non-crystalline InGaZnO4 formed by cooling at 270 kelvin per picosecond, O atom (bonded to 3 In and 1 Zn at 2.03 to 2.19 Å), defect-free, quenched sample 7 by DFT-r2SCAN (remark: such values missed their lab check; a learned potential made the glass) → quadrupole coupling C_Q of ¹⁷O -1.71 MHz, field-gradient asymmetry η 0.23